Calculated properties

Within DFT (r2SCAN), orthorhombic Ni-Ru-Pt compound NiRu<sub>2</sub>Pt in Pmma, orthorhombic is found to have a ΔE<sub>f</sub> of 0.02 eV atom⁻¹.